Calculated properties

Pt3Ge (space group P63/mmc) (cell parameters taken from Ni3Ge) was studied in HSE06, where its calculated VBM–CBM gap equals 0.00 eV.
Within r2SCAN+rVV10, MgLu2SiO6 (space group R-3) is found to have a CBM effective mass of 0.43 m0.